Calculated properties

We ran HSE on an N vacancy near the interface of SiO2 on Si3N4 (model 2) (within a-Si3N4, 6.3 Å beyond interface 2, first shell of 3 Si) (remark: one site in one model; this method missed its lab check) and found that its effective correlation energy U_eff at charge state +1 is 0.40 eV and its effective correlation energy U_eff at charge state 0 is 1.09 eV. When interstitial H at the interface between SiO2 and Si0.75Ge0.25(001) strained to the Si lattice (0.6 Å from interface 1 in a-SiO2, bonded to 1 Si for q = +1 and to 1 Si for q = -1) is calculated with r²SCAN (remark: one site in one model; includes a wider rearrangement of the stack; its rebonding leaves an atom further out short of a bond; the same calculation in HSE06 missed its lab check), the effective correlation energy U_eff at charge state 0 is 0.45 eV.